Simulation summary

| formula | symmetry | method | remark | energy of mixing from In3GaAs4 and In3GaSb4 in the Amm2 structure [meV/atom] |
|---|---|---|---|---|
| monoclinic In₃GaSbAs₃ | #6 | HSE | doubtful: the cell and its end members may not have kept one structure | 25.48 |
| monoclinic In₃GaSb₃As | #6 | HSE | - | 13.27 |
| In3GaSb2As2 | Amm2 | WC | - | 2.632 |